Computed values

a learned potential, on a structure that it relaxed and DFT didn't run on WMo6Re2C9 [P-62m], partner: W(110), face: (0 0 1) finished: MLIP work of adhesion Wad with W(110) (MLIP-relaxed structure, no DFT relaxation) = 8.55 J m-2, MLIP wetting ratio with W(110) (MLIP-relaxed structure, no DFT relaxation) = 1.08